Simulation summary

r2SCAN+rVV10 gives TiNb4Se8 [P63/mmc] a volume of 20.6 Å³/atom. r2SCAN+rVV10 predicts that TiWS4 [P1] has a volume of 18.9 Å³/atom. r2SCAN+rVV10 gives the (11-20) surface of Al(H2PO4)3 [R3c] an ionization potential of 7.37 eV. DFT-r2SCAN gives ZnAl2Se4 (zinc aluminum selenide) [P3m1] a shear modulus of 23 GPa and a Young's modulus of 58 GPa. r2SCAN+U predicts that La2NiO5 [Pc] has a formation energy of -2.69 eV/atom. Experiment gives MnO (rocksalt, Fm-3m) a bulk modulus of 154 GPa. DFT-r2SCAN predicts that MnO (manganese(II) oxide) [C2/c] has a bulk modulus of 131 GPa. r2SCAN+rVV10 predicts that AuInMoS4 [P2] has a formation energy of -0.64 eV/atom. PET-MAD, harmonic, on a structure that the potential relaxed and DFT didn't predicts that Cu2GaGe [P3m1] has a lowest optical phonon at Γ (negative if imaginary) by a learned potential of 8 cm⁻¹, a highest phonon at Γ without the LO shift by a learned potential of 283 cm⁻¹, a lowest phonon among the waves that double the cell (negative if imaginary) by a learned potential of -48 cm⁻¹, a most imaginary phonon (negative, or 0 if there is none) by a learned potential of -48 cm⁻¹ and a top of the phonon spectrum by a learned potential of 287 cm⁻¹. DFT-r2SCAN gives ZrMnFe [P-4m2] a formation energy of -0.15 eV/atom. DFT-HSE06 gives In2AlAsSe3 [Cm] a calculated least direct gap of 1.37 eV. In experiments on V2O3 (R-3c), the density is 4.87 g/cm³ (293 K). r2SCAN+U predicts that V2O3 (vanadium sesquioxide) [P-1] has a density of 4.79 g/cm³ and an energy above competing phases of 29 meV/atom. DFT-r2SCAN gives MgMo2N4 [R-3m] a magnetic moment of 0.00 μB/atom. DFT-r2SCAN gives Ba2WPN5 [P21/m] a calculated band gap of 2.34 eV. DFT-r2SCAN predicts that ordered Sn0.75Si0.25 [P-3] has a magnetic moment of 0.00 μB/atom. AMSET (on r2SCAN's bands) gives PbSn6GeS8 [Pm] a mobility of electrons in the cell of 142.9 cm²/(V s) and a mobility of holes in the cell of 31.3 cm²/(V s). DFT-r2SCAN predicts that ScMoO2 [P-1] has a largest atomic moment of 1.53 μB, a magnetisation of 0.00 T and a size of the spin polarisation at Fermi level of 0.00 %. DFT-r2SCAN gives TiVN2 [R-3m] (spin-paired calculation) a bulk modulus of 316 GPa. DFT-r2SCAN gives MnFe2Co [I4/mmm] a shear modulus of 86 GPa and a Young's modulus of 217 GPa. DFT-r2SCAN predicts that Th3Os2Ga2 [Immm] has a density of 12.60 g/cm³, an energy above competing phases of 41 meV/atom, a cohesive energy of 6.15 eV/atom and a states at Fermi level of 0.57 per eV per atom. In the lab, Bi2S3 (orthorhombic, Pnma) shows a formation enthalpy of -143.1 kJ/mol (298 K). r2SCAN+rVV10 predicts that Bi2S3 [P21/m] (no spin) has a formation energy of -0.40 eV/atom. r2SCAN+U gives Na2BaMn(PO4)2 [P-3m1] a gain of the lowest order found, collinear or not, over the try's own of 0.0 meV per magnetic atom, a gain of a non-collinear order with the crystal held of 0.0 meV per magnetic atom, a gain of a non-collinear order over the lowest collinear one of 0.0 meV per magnetic atom, a gain of a non-coplanar order over the lowest flat or collinear one of 0.0 meV per magnetic atom, a lead of the lowest order, collinear or not, over parallel spins of 2 meV per magnetic atom and a magnetisation with spins free to turn of 0.00 T. r2SCAN+rVV10 predicts that MgSO3·5H2O [P1] has a bulk modulus of 38 GPa. r2SCAN+U predicts that NiVF4 [P21/c] has a formation energy of -2.65 eV/atom. DFT-PBEsol predicts that the (100) surface plane of Zr4TaWTc4C5 [Pma2] has a surface energy of 2.09 J/m2.